Calculations on a Pca2_1 ZrO₂ (101) slab in vacuum (8 cation layers) (polar axis along c, 3 NH₃ adsorbed on each surface per 37 Å² cell) with LDA on r²SCAN+rVV10 geometries (remark: not checked against measurements) yield an energy of the uncleaved crystal above the bulk monoclinic phase (space group P21/c) of 40.1 meV per cation.

Calculations on a Pca2_1 Hf₀.₅Zr₀.₅O₂ (111) slab in vacuum (5 cation layers) (polar axis along c, alternating Hf and Zr planes, 1 HF adsorbed per 45 Å² surface cell on each side) with one-shot HSE06 on r²SCAN+rVV10 orbitals and geometries (remark: not checked against measurements) yield an energy of the uncleaved crystal above the bulk monoclinic phase (space group P21/c) of 66.1 meV per cation.

Calculations on an isolated slab with 6 metal-atom layers built from bulk P42/nmc HfO₂ in the (001) orientation (indices based on a 3.6 × 3.6 × 5.2 Å unit cell, Cl substituted for 1 O per 25 Å² on each face, 2 Cl per O removed) with r²SCAN+rVV10 (remark: not checked against measurements) yield an energy of the uncleaved crystal above the bulk monoclinic phase (space group P21/c) of 127.8 meV per cation.